First-principles data

formula & system & functional & remark & Gibbs energy of reaction at 100 °C and 1 bar [kJ/mol] & Gibbs energy of reaction at 200 °C and 1 bar [kJ/mol] & Gibbs energy of reaction at 300 °C and 1 bar [kJ/mol] & Gibbs energy of reaction at 400 °C and 1 bar [kJ/mol] \\
\hline
gas-phase reaction SiCl(CH3)3 + Si(OSiH3)3 → Si(CH3)3 + SiCl(OSiH3)3 & second reactant: a molecular model of an E′ centre, which is a threefold Si with an unpaired electron; surface modeled: silica & ωB97M-V//ωB97X-D3(BJ) & not checked against measurements & -2.9 & -2.2 & -1.5 & -0.7 \\
gas-phase reaction Hf(CH3O)3Cp + Si(OH)(NH2)3 → Hf(OSi(NH2)3)(CH3O)2Cp + CH3OH & second reactant: a molecular model of a silanol on nitride; surface modeled: silicon nitride & ωB97M-V//ωB97X-D3(BJ) & not checked against measurements & -10.3 & -6.8 & -3.2 & 0.5 \\
gas-phase conversion of NbF$_{5}$ to Nb(SiH$_{3}$)F$_{4}$ via silylation by Si$_{2}$H$_{6}$ with release of SiH$_{3}$F & - & ωB97M-V//ωB97X-D3(BJ) & not checked against measurements & 21.6 & 20.5 & 19.6 & 18.7 \\
gas-phase reaction Ru(C2H5)Cp(CO)2 + SiCl(OSiH3)3 → RuCpCl(CO)2 + Si(OSiH3)3(CH2CH3) & second reactant: a molecular model of a chloride; surface modeled: silica & ωB97M-V//ωB97X-D3(BJ) & not checked against measurements & -6.2 & -6.6 & -7.1 & -7.7 \\
gas-phase ligand exchange Pt(CH3)3Cp + SiH2Cl2 → Pt(CH3)2CpCl + SiH2ClCH3 & - & ωB97M-V//ωB97X-D3(BJ) & not checked against measurements & 19.0 & 19.2 & 19.3 & 19.4 \\